Computed values

With DFT-r2SCAN, we obtain for tetragonal Fe2Sc3B2N3 (space group No. 139) a real dielectric function ε_1(633 nm) of 12 and an imaginary part of the dielectric constant at a wavelength of 633 nm of 9.5.
With DFT-r2SCAN, we obtain for Sr2SF2 (space group P-3m1) a r2SCAN band gap before spin-orbit correction of 3.91 eV.
Calculations on orthorhombic Sc2CuIn3 (space group No. 25) with DFT-r2SCAN yield a K of 76.3 GPa.
Calculations on monoclinic Cs2Tm2USe6 (space group No. 12) with r²SCAN+rVV10 yield a U-site m_spin magnitude (incl. SOC, excl. 4f moments) of 1.89 μ_B.
With DFT-r2SCAN, we obtain for tetragonal Sc5Pd4Ga (space group No. 123) a bulk modulus B of 113 GPa.
With DFT-r2SCAN, we obtain for orthorhombic Hf2ZrSnN (space group No. 63) a ΔH_f of -1.05 eV atom⁻¹.
Calculations on triclinic Co2FeV3(PO4)6 (space group No. 1) with r²SCAN+U yield a m_e* at 8° from [10−1] of 16 m0 and an electron effective mass m* along a direction tilted 23° from the reciprocal axis b* of 22 m0.
Calculations on tetragonal Zr4CuAl2 (space group No. 107) with DFT-r2SCAN yield a volume of 19.2 Å3/atom.
With DFT-r2SCAN, we obtain for SrNiZn (space group C2/m) an unsigned quadrupole coupling constant (QCC) of Ni of 3.95 MHz, a max. NQR freq. (Ni) of 2.13 MHz, an EFG V_zz (Zn) of 4.30 ×10²¹ V/m², a η of the EFG at Zn of 0.14, an unsigned quadrupole coupling constant (QCC) of Zn of 12.7 MHz and a max. NQR freq. (Zn) of 3.79 MHz.
With DFT-r2SCAN, we obtain for tetragonal Cr2NiPd9 (space group No. 123) a highest spin moment in any atom-centred sphere of 3.38 μ_B.
Calculations on cubic YCu3O4 (space group No. 223) with r²SCAN+U yield a η of the EFG at O of 0.00, an unsigned quadrupole coupling constant (QCC) of O of 3.26 MHz and a max. NQR freq. (O) of 0.977 MHz.
Calculations on Rb3PuO4(OH)2·H2O (space group P21/c) with r²SCAN+U yield a site-projected magnetic moment of Pu of 0.99 μ_B.